Compound, Symmetry, Case, Method, Result
orthorhombic RuWO₅, "Amm2, orthorhombic", -, WC, theoretical energy gap 0.0 eV
Ag4CuAl5, P-6m2, -, PET-MAD-S 1.6 (machine-learned potential), average volume per atom 16 Å3/atom
orthorhombic FeCo₃, "Cmmm, orthorhombic", (001) in-plane biaxial strain of -2.4%, MEAM (force field), strain energy 16.31 meV per atom; mean in-plane stress σ∥ (positive = tensile) -9.795 GPa
rhombohedral SnSi₆C₇, "R3m, rhombohedral", (0001) in-plane biaxial strain of +1%, LDA, theoretical smallest direct gap 2.432 eV
monoclinic K₃TaNb₂O₉, "Cm, monoclinic", (100) in-plane biaxial strain of -1%, MACE-MPA-0 (machine-learned potential), strain energy 1.798 meV per atom; mean in-plane stress σ∥ (positive = tensile) -1.819 GPa
orthorhombic TiNbGe₂, "Cmmm, orthorhombic", (001) in-plane biaxial strain of -1%, r2SCAN, density of states N(E) averaged over approximately EF ± 0.2 eV 0.476 states/eV per atom; mean Fermi speed 4.425 10⁵ m/s; strain energy 1.926 meV per atom; mean in-plane stress σ∥ (positive = tensile) -1.862 GPa
trigonal AlBNAs, "P3m1, trigonal", in the AlBNP lattice, rVV10, theoretical energy gap 0.0 eV
tetragonal Ba122, "I4/mmm, tetragonal", "+3% (001) biaxial strain, out-of-plane dimension fixed", PBE, density of states N(E) averaged over approximately EF ± 0.2 eV 0.564 states/eV per atom